Simulation summary

oxygen vacancy in amorphous Ga–Zn–O (Ga:Zn = 2:1), independent structural model 4 with 168 atoms by DD-PBE0 + transition-state theory with r²SCAN prefactors (remark: a learned potential made the glass; not checked against measurements) => Arrhenius Ea of defect diffusivity D, charge +2, 100–400 °C 1.39 eV, base-10 logarithm of the diffusivity prefactor D0 in cm²/s in the +2 charge state, 100–400 °C -1.8
interstitial H in amorphous In-Zn oxide (In:Zn = 1:2), 156-atom sample no. 4 by HSE06 (relaxed in HSE06) + transition-state theory with r²SCAN prefactors (remark: a learned potential made the glass; the activation energy is too high, to judge by measurements) => Arrhenius Ea of defect diffusivity D, charge +1, 100–400 °C 1.13 eV, base-10 logarithm of the diffusivity prefactor D0 in cm²/s in the +1 charge state, 100–400 °C -1.5
O vacancy in amorphous In–Ga–Zn–O with a cation ratio In:Ga:Zn of 10:1:1, mean over samples by r²SCAN + transition-state theory (remark: a learned potential made the glass; not checked against measurements) => Arrhenius Ea of defect diffusivity D, charge +2, 100–400 °C 1.17 eV
H interstitial in amorphous Ga-Zn-O (Ga:Zn = 5:1), independent structural model 8 with 174 atoms by DD-PBE0 + transition-state theory with r²SCAN prefactors (remark: a learned potential made the glass; the activation energy is too high, to judge by measurements) => Arrhenius Ea of defect diffusivity D, charge +1, 100–400 °C 1.34 eV, base-10 logarithm of the diffusivity prefactor D0 in cm²/s in the +1 charge state, 100–400 °C -0.9